At the HSE06+D3(BJ) level, a neutral Se self-interstitial in Hf5S3Se5Te2 (space group P3m1, no. 156) (periodic cell with 45 atoms) shows an electronic density of states near the Fermi level (within about 0.4 eV) of 0.191 states/eV per atom. At the AM05 level, Lu on the Y site in CuY2As2 (space group P6_3/mmc, no. 194) (1 out of 12) shows an electronic density of states near the Fermi level (within about 0.4 eV) of 0.315 states/eV per atom.